DFT results

Compound	System	Theory	Remark	Result
rutile tin dioxide	sodium on the tin site, 1E20 defects/cc, defect charge -3, free-carrier scattering off	r²SCAN + T-matrix and Boltzmann transport	this method missed its lab check on dopants that give free carriers; the defect's scattering is probably a little low; the change in the bonds probably reaches beyond the atoms calculated	average inverse phonon lifetime due to defects at 1.5 THz 1.6 ns⁻¹; average inverse phonon lifetime due to defects at 2 THz 5.2 ns⁻¹; average inverse phonon lifetime due to defects at 3 THz 56 ns⁻¹; average inverse phonon lifetime due to defects at 4 THz 95 ns⁻¹; average inverse phonon lifetime due to defects at 6 THz 170 ns⁻¹; average inverse phonon lifetime due to defects at 8 THz 110 ns⁻¹
clean (010) face of orthorhombic NiSi (Pnma, shortest axis b)	C atom (in C2H6Al; bonded to 2 H and Al, and to Si of the surface) of reacted AlMe3 (split into C2H6Al (on Ni and Si) and CH3 (on Si)), areal coverage of 0.89 per square nanometer	r²SCAN on r²SCAN+rVV10 geometries	the thin slab distorts; the surface is metastable, as it has a lower form; other products may be lower	Bader atomic charge q(C) in the electronic ground state -1.40 e; final-state Bader charge of C, including the core-hole charge -1.71 e; Bader electrons gained by the adsorbate upon core-hole creation (overestimates the charge transfer) 0.53
substitutional hydrogen on an oxygen site, H_O, in amorphous indium gallium zinc oxide (In:Ga:Zn = 1:1:2)	site average	DD-PBE0	a learned potential made the glass; not checked against measurements	minimum barrier for a single hop converting M–H to hydroxyl, q = +1 1.28 eV; lowest saddle-point energy relative to the initial site for one H hop between metals, q = +1 1.80 eV
gaseous AgCl	name: silver monochloride	PBE0-D3(BJ)//ωB97X-D3(BJ)	-	vertical ionization energy 9.94 eV